Ir2ZnSi (space group P4/mmm) was studied in r2SCAN meta-GGA, where its small-sphere absorption in water over the 400–700 nm range equals 16 μm²/μm³ and its small-sphere absorption in water over the 700–1350 nm range equals 7.9 μm²/μm³.
SrPt4Ga6 (space group P-6m2) was studied in r2SCAN meta-GGA, where its small-sphere absorption in water over the 400–700 nm range equals 23 μm²/μm³ and its small-sphere absorption in water over the 700–1350 nm range equals 3.3 μm²/μm³.
YbNiGe (space group Pnma) was studied in r2SCAN meta-GGA, where its small-sphere absorption in water over the 400–700 nm range equals 21 μm²/μm³ and its small-sphere absorption in water over the 700–1350 nm range equals 7.8 μm²/μm³.
Rh7Zn (space group Fm-3m) was studied in r2SCAN meta-GGA, where its small-sphere absorption in water over the 400–700 nm range equals 9.3 μm²/μm³ and its small-sphere absorption in water over the 700–1350 nm range equals 1.5 μm²/μm³.
ScB9N (space group R-3m) was studied in r2SCAN meta-GGA, where its small-sphere absorption in water over the 400–700 nm range equals 7.6 μm²/μm³ and its small-sphere absorption in water over the 700–1350 nm range equals 9.4 μm²/μm³.
Within r2SCAN meta-GGA, SrMgRu2Ge2 (space group P4mm) is found to have a small-sphere absorption in water over the 400–700 nm range of 17 μm²/μm³ and a small-sphere absorption in water over the 700–1350 nm range of 5.8 μm²/μm³.
Zr3NiAl3Ge2 (space group P-62m) was studied in r2SCAN meta-GGA, where its small-sphere absorption in water over the 400–700 nm range equals 11 μm²/μm³ and its small-sphere absorption in water over the 700–1350 nm range equals 3.8 μm²/μm³.
Mg4In7Al (space group P-3m1) was studied in r2SCAN meta-GGA, where its small-sphere absorption in water over the 400–700 nm range equals 4.8 μm²/μm³ and its small-sphere absorption in water over the 700–1350 nm range equals 1.6 μm²/μm³.
Within r2SCAN meta-GGA, ScMo2B2 (space group P4/mbm) is found to have a small-sphere absorption in water over the 400–700 nm range of 9.4 μm²/μm³ and a small-sphere absorption in water over the 700–1350 nm range of 4.1 μm²/μm³.
CaAg2Ge2 (space group P4/nmm) was studied in r2SCAN meta-GGA, where its small-sphere absorption in water over the 400–700 nm range equals 28 μm²/μm³ and its small-sphere absorption in water over the 700–1350 nm range equals 4.1 μm²/μm³.
Ni6Ge2As (space group P-62m) was studied in r2SCAN meta-GGA, where its small-sphere absorption in water over the 400–700 nm range equals 18 μm²/μm³ and its small-sphere absorption in water over the 700–1350 nm range equals 3.7 μm²/μm³.
Within r2SCAN meta-GGA, Ca2PtP2 (space group C2/m) is found to have a small-sphere absorption in water over the 400–700 nm range of 15 μm²/μm³ and a small-sphere absorption in water over the 700–1350 nm range of 6.9 μm²/μm³.
Ni4Al3Si (space group R3) was studied in r2SCAN meta-GGA, where its small-sphere absorption in water over the 400–700 nm range equals 12 μm²/μm³ and its small-sphere absorption in water over the 700–1350 nm range equals 5.5 μm²/μm³.
BaCaRh2In4 (space group Amm2) was studied in r2SCAN meta-GGA, where its small-sphere absorption in water over the 400–700 nm range equals 19 μm²/μm³ and its small-sphere absorption in water over the 700–1350 nm range equals 6.1 μm²/μm³.
Within r2SCAN meta-GGA, FeIr6Ga (space group P4/mmm) is found to have a small-sphere absorption in water over the 400–700 nm range of 9.4 μm²/μm³ and a small-sphere absorption in water over the 700–1350 nm range of 2.7 μm²/μm³.
Within r2SCAN meta-GGA, ScCu3Ge2 (space group C2/m) is found to have a small-sphere absorption in water over the 400–700 nm range of 15 μm²/μm³ and a small-sphere absorption in water over the 700–1350 nm range of 4.8 μm²/μm³.
Zr2PdPt (space group Amm2) was studied in r2SCAN meta-GGA, where its small-sphere absorption in water over the 400–700 nm range equals 16 μm²/μm³ and its small-sphere absorption in water over the 700–1350 nm range equals 5.0 μm²/μm³.
Within r2SCAN meta-GGA, Rh2GeSi (space group Pmn21) is found to have a small-sphere absorption in water over the 400–700 nm range of 9.0 μm²/μm³ and a small-sphere absorption in water over the 700–1350 nm range of 4.4 μm²/μm³.
Within r2SCAN meta-GGA, Sc3Sn5 (space group Fddd) is found to have a small-sphere absorption in water over the 400–700 nm range of 13 μm²/μm³ and a small-sphere absorption in water over the 700–1350 nm range of 4.3 μm²/μm³.
InTe2 (space group Cmcm) was studied in r²SCAN+rVV10, where its small-sphere absorption in water over the 400–700 nm range equals 14 μm²/μm³ and its small-sphere absorption in water over the 700–1350 nm range equals 4.0 μm²/μm³.
Within r2SCAN meta-GGA, Nb14WIr (space group Cmmm) is found to have a small-sphere absorption in water over the 400–700 nm range of 12 μm²/μm³ and a small-sphere absorption in water over the 700–1350 nm range of 3.7 μm²/μm³.
Within r2SCAN meta-GGA, Sr2CuZn4Ga3 (space group P-4m2) is found to have a small-sphere absorption in water over the 400–700 nm range of 20 μm²/μm³ and a small-sphere absorption in water over the 700–1350 nm range of 5.2 μm²/μm³.
Within r2SCAN meta-GGA, BaMg4Zn2 (space group Cmmm) is found to have a small-sphere absorption in water over the 400–700 nm range of 18 μm²/μm³ and a small-sphere absorption in water over the 700–1350 nm range of 3.5 μm²/μm³.
Within r2SCAN meta-GGA, AgBi2TeO8 (space group C2/m) is found to have a small-sphere absorption in water over the 400–700 nm range of 13 μm²/μm³ and a small-sphere absorption in water over the 700–1350 nm range of 15 μm²/μm³.
Within r2SCAN meta-GGA, Cu7Zn3 (space group C2/m) is found to have a small-sphere absorption in water over the 400–700 nm range of 28 μm²/μm³ and a small-sphere absorption in water over the 700–1350 nm range of 0.60 μm²/μm³.
Within r2SCAN meta-GGA, Sr2ScMg3Sn4 (space group P-4m2) is found to have a small-sphere absorption in water over the 400–700 nm range of 14 μm²/μm³ and a small-sphere absorption in water over the 700–1350 nm range of 8.0 μm²/μm³.
CaYRh2In4 (space group Amm2) was studied in r2SCAN meta-GGA, where its small-sphere absorption in water over the 400–700 nm range equals 18 μm²/μm³ and its small-sphere absorption in water over the 700–1350 nm range equals 6.4 μm²/μm³.
Sc6AuP2Se3 (space group C2/m) was studied in r2SCAN meta-GGA, where its small-sphere absorption in water over the 400–700 nm range equals 18 μm²/μm³ and its small-sphere absorption in water over the 700–1350 nm range equals 12 μm²/μm³.
Within r2SCAN meta-GGA, Ni8As (space group I4/mmm) is found to have a small-sphere absorption in water over the 400–700 nm range of 16 μm²/μm³ and a small-sphere absorption in water over the 700–1350 nm range of 3.4 μm²/μm³.
Within r2SCAN meta-GGA, ZrAg9 (space group C2/m) is found to have a small-sphere absorption in water over the 400–700 nm range of 16 μm²/μm³ and a small-sphere absorption in water over the 700–1350 nm range of 4.4 μm²/μm³.
Within r2SCAN meta-GGA, Y2Nb2C3 (space group C2/m) is found to have a small-sphere absorption in water over the 400–700 nm range of 17 μm²/μm³ and a small-sphere absorption in water over the 700–1350 nm range of 6.4 μm²/μm³.
Within r2SCAN meta-GGA, La2AuGa2 (space group C2/m) is found to have a small-sphere absorption in water over the 400–700 nm range of 20 μm²/μm³ and a small-sphere absorption in water over the 700–1350 nm range of 5.6 μm²/μm³.